Calculated properties

Crystal; Space group; Case; Functional; Distance from the W atom to its nearest neighbour, N (charge +2) [Å]; Displacement of the W atom from the lattice site (charge +2) [Å]; Distance from the W atom to its nearest neighbour, N (charge +1) [Å]; Displacement of the W atom from the lattice site (charge +1) [Å]; Distance from the W atom to its nearest neighbour, N (charge 0) [Å]; Displacement of the W atom from the lattice site (charge 0) [Å]
silicon carbodiimide nitride (Si2CN4); Aea2, #41; W on the C site (WC); DFT-r2SCAN; 1.74; 1.20; 1.74; 1.23; 1.80; 1.25